First-principles data

HSE06 hybrid DFT gives AuNi2MgN (space group No. 123) an elastic modulus C33 of 280.4 GPa, an elastic modulus C44 of 44.62 GPa and a ν (Hill average) of 0.325.
GGA-PBEsol predicts that Ag2LaMg (space group No. 194) has an elastic modulus C33 of 98.37 GPa, an elastic modulus C44 of 25.51 GPa, a ν (Hill average) of 0.337, a longitudinal acoustic velocity (polycrystalline average) of 3.759 km s⁻¹, a v_t (polycrystal) of 1.865 km s⁻¹ and a Debye temperature from elastic constants of 218.6 K.
GGA-PBEsol predicts that AlZn3Ca (space group No. 107) has an elastic modulus C33 of 104.5 GPa, an elastic modulus C44 of 41.59 GPa, a ν (Hill average) of 0.294, a longitudinal acoustic velocity (polycrystalline average) of 4.949 km s⁻¹, a v_t (polycrystal) of 2.672 km s⁻¹ and a Debye temperature from elastic constants of 335.9 K.
GGA-PBEsol gives TaPd5Al4 (space group P4/mmm) an elastic modulus C33 of 222.6 GPa, an elastic modulus C44 of 102.5 GPa, a ν (Hill average) of 0.338, a longitudinal acoustic velocity (polycrystalline average) of 5.354 km s⁻¹, a v_t (polycrystal) of 2.647 km s⁻¹ and a Debye temperature from elastic constants of 363.6 K.
GGA-PBEsol predicts that BiHf4AsP2 (space group No. 187) has an elastic modulus C33 of 222.0 GPa, an elastic modulus C44 of 123.7 GPa, a ν (Hill average) of 0.259, a longitudinal acoustic velocity (polycrystalline average) of 4.575 km s⁻¹, a v_t (polycrystal) of 2.608 km s⁻¹ and a Debye temperature from elastic constants of 320.7 K.
r2SCAN meta-GGA gives Lu2MgB6 (space group No. 191) an elastic modulus C33 of 365.1 GPa, an elastic modulus C44 of 145.6 GPa, a ν (Hill average) of 0.130, a longitudinal acoustic velocity (polycrystalline average) of 7.234 km s⁻¹, a v_t (polycrystal) of 4.717 km s⁻¹ and a Debye temperature from elastic constants of 699.4 K.
GGA-PBEsol predicts that Bi2InPd6 (space group No. 189) has an elastic modulus C33 of 150.9 GPa, an elastic modulus C44 of 35.67 GPa, a ν (Hill average) of 0.382, a longitudinal acoustic velocity (polycrystalline average) of 3.890 km s⁻¹, a v_t (polycrystal) of 1.703 km s⁻¹ and a Debye temperature from elastic constants of 220.1 K.
GGA-PBEsol predicts that SnPd2Ca (space group No. 194) has an elastic modulus C33 of 81.71 GPa, an elastic modulus C44 of 30.82 GPa, a ν (Hill average) of 0.297, a longitudinal acoustic velocity (polycrystalline average) of 3.963 km s⁻¹, a v_t (polycrystal) of 2.129 km s⁻¹ and a Debye temperature from elastic constants of 260.1 K.